Calculated properties

- monoclinic CoSb2 (P21/c): r2SCAN mean bond length at the Co site for 6-fold coordination 2.545 angstrom
- Hf₄Mn₂Fe₅Co intermetallic (C2/m): PBEsol mean bond length at the Co site for 6-fold coordination 2.430 angstrom, mean bond length at the Fe site for 6-fold coordination 2.428 angstrom
- Ni₄Co₃In₃ intermetallic (P2/m): r2SCAN mean bond length at the Co site for 6-fold coordination 2.540 angstrom
- CoNiV₄Se₈ (cobalt nickel vanadium selenide) (P-1): r2SCAN mean bond length at the Co site for 6-fold coordination 2.452 angstrom